Simulation summary

According to LDA, tetragonal Li₃Cl₂I (space group I4/mmm) (remark: doubtful: it includes the strain energy of another functional's geometry) has a heat of formation of -1.79 eV per atom.